Calculated properties

When Ta4ZnPd5 (space group Cmmm) is calculated with r2SCAN meta-GGA, the atomic volume is 15.8 Å³ per atom.